Simulation summary

r2SCAN meta-GGA predicts that a random substitutional alloy of Gd0.625Y0.375AlO3 (#62) has a net spin moment ms of 0.00 μB/atom.
r²SCAN + spin-orbit coupling predicts that LaCo2Cu (R-3m) has a magneto-crystalline anisotropy energy density K_MCA of -0.19 MJ/m³ and a MCA energy of -0.043 meV per magnetic atom.